| Formula | Space group | Case | Functional | Remark | Result |
|---|---|---|---|---|---|
| SrPdO3 | C2/m | on the lattice of BaPdO3 | r²SCAN | - | lowest optical phonon at the zone centre (negative if imaginary) -92.18 cm⁻¹; mean electronic relative permittivity 5.145; long-wavelength refractive index (mean over directions) 2.268 |
| MgSc2C | R-3m | - | PBEsol | - | formation energy -0.4 eV/atom |
| Ta2NbIn | P4/mmm | - | r²SCAN | - | volume 19 Å³/atom |
| Ga5PBi2Sb2 | R3m | - | TASK | - | computed band gap 0.0 eV |
| Pd3Mg | R-3m | - | PET-MAD-S 1.6 (machine-learned potential) | - | highest zone-centre vibration of the computed cell 258.9 cm⁻¹ |
| InAlPAs | R3m | - | PBEsol+D3(BJ) | - | computed smallest direct gap 1.337 eV |
| Pt3Si2 | P-3m1 | on the lattice of Ir3Si2 | HSE06 | - | density of states within about 0.2 eV of the Fermi level 0.467 states/eV per atom |
| Rb2YBiTe4 | P2/m | - | B3PW91 | - | computed band gap 2.6 eV |
| tungsten triselenide | Pm-3m | +0.8% biaxial strain in the (001) plane | r²SCAN | doubtful | energy relative to the unstrained cell 1.772 meV/atom |
| Pb4SbSe2Br | I4/mmm | - | r²SCAN | - | highest zone-centre vibration of the computed cell 137.2 cm⁻¹ |
| In3B2AsSb4 | R3m | - | r²SCAN | - | computed band gap 0.0 eV |
| CaAg2GeS4 | I222 | - | PET-OMat-S (machine-learned potential) | - | formation energy -0.7 eV/atom |